{"compound": "crystalline Mo3WC4 gate on a-ZrO2, with 2 O/nm² at the interface", "method": "DFT (r2SCAN)", "remark": "a learned potential made the glass; this method failed its lab check", "effective work function [eV]": 4.748}
{"compound": "largely disordered AlTl gate on a-ZrO2, with 4.5 O/nm² at the interface", "method": "DFT (r2SCAN)", "remark": "a learned potential made the glass; this method failed its lab check", "effective work function [eV]": 3.469}
{"compound": "largely disordered Au3Zr gate on a-Al2O3", "method": "DFT (r2SCAN)", "remark": "a learned potential made the glass; this method failed its lab check", "effective work function [eV]": 3.998}
{"compound": "Ni3W gate on a-ZrO2", "method": "DFT (r2SCAN)", "remark": "a learned potential made the glass; this method failed a lab check: effective work function on HfO₂", "effective work function [eV]": 4.337}
{"compound": "largely disordered Tl gate on a-Al2O3, with 7 O/nm² at the interface", "method": "DFT (r2SCAN)", "remark": "a learned potential made the glass; this method failed its lab check", "effective work function [eV]": 5.043}
{"compound": "crystalline Mo3Pt gate on a-Al2O3, with 2 O/nm² at the interface", "method": "DFT (r2SCAN)", "remark": "a learned potential made the glass; this method failed its lab check", "effective work function [eV]": 4.462}
{"compound": "largely disordered Pb3Nb on amorphous Al2O3 with 2 O/nm² between them", "method": "DFT (r2SCAN)", "remark": "a learned potential made the glass; this method failed its lab check", "effective work function [eV]": 4.433}
{"compound": "largely disordered Al3Nb on amorphous ZrO2 with 7 O/nm² between them", "method": "DFT (r2SCAN)", "remark": "a learned potential made the glass; this method failed its lab check", "effective work function [eV]": 3.556}
{"compound": "largely disordered AlBe gate on a-HfO2", "method": "DFT (r2SCAN)", "remark": "a learned potential made the glass; this method failed its lab check", "effective work function [eV]": 3.577}
{"compound": "Ca3Y on amorphous ZrO2", "method": "DFT (r2SCAN)", "remark": "a learned potential made the glass; this method failed a lab check: effective work function on HfO₂", "effective work function [eV]": 3.568}
{"compound": "crystalline Tc3Re gate on a-HfSiO4, with 7 O/nm² at the interface", "method": "DFT (r2SCAN)", "remark": "a learned potential made the glass; this method failed its lab check", "effective work function [eV]": 5.416}
{"compound": "Al3Zr gate on a-ZrO2", "method": "DFT (r2SCAN)", "remark": "a learned potential made the glass; this method failed a lab check: effective work function on HfO₂", "effective work function [eV]": 3.732}
{"compound": "crystalline Zr3AlC4 on amorphous HfO2 with 4.5 O/nm² between them", "method": "DFT (r2SCAN)", "remark": "a learned potential made the glass; this method failed its lab check", "effective work function [eV]": 3.486}
{"compound": "crystalline Zr3NbC4 gate on a-HfO2", "method": "DFT (r2SCAN)", "remark": "a learned potential made the glass; this method failed its lab check", "effective work function [eV]": 4.194}
{"compound": "Nb3Ta on amorphous ZrO2", "method": "DFT (r2SCAN)", "remark": "a learned potential made the glass; this method failed a lab check: effective work function on HfO₂", "effective work function [eV]": 3.926}
{"compound": "largely disordered Ti3Pt gate on a-HfO2, with 4.5 O/nm² at the interface", "method": "DFT (r2SCAN)", "remark": "a learned potential made the glass; this method failed its lab check", "effective work function [eV]": 3.555}
{"compound": "crystalline Ru gate on a-Al2O3, with 7 O/nm² at the interface", "method": "DFT (r2SCAN)", "remark": "a learned potential made the glass; this method failed its lab check", "effective work function [eV]": 5.984}
{"compound": "largely disordered CuSr gate on a-Al2O3", "method": "DFT (r2SCAN)", "remark": "a learned potential made the glass; this method failed its lab check", "effective work function [eV]": 3.303}
{"compound": "largely disordered HfOs gate on a-HfO2", "method": "DFT (r2SCAN)", "remark": "a learned potential made the glass; this method failed its lab check", "effective work function [eV]": 3.876}
{"compound": "CuSi3 gate on a-ZrO2", "method": "DFT (r2SCAN)", "remark": "a learned potential made the glass; this method failed a lab check: effective work function on HfO₂", "effective work function [eV]": 3.835}
{"compound": "crystalline Zr3MoN4 gate on a-ZrO2, with 7 O/nm² at the interface", "method": "DFT (r2SCAN)", "remark": "a learned potential made the glass; this method failed its lab check", "effective work function [eV]": 4.474}
{"compound": "crystalline Ta3HfN4 gate on a-HfO2, with 7 O/nm² at the interface", "method": "DFT (r2SCAN)", "remark": "a learned potential made the glass; this method failed its lab check", "effective work function [eV]": 4.724}
{"compound": "crystalline Nb3Re on amorphous ZrO2 with 4.5 O/nm² between them", "method": "DFT (r2SCAN)", "remark": "a learned potential made the glass; this method failed its lab check", "effective work function [eV]": 3.774}
{"compound": "crystalline MoAlC2 gate on a-HfO2, with 2 O/nm² at the interface", "method": "DFT (r2SCAN)", "remark": "a learned potential made the glass; this method failed its lab check", "effective work function [eV]": 3.973}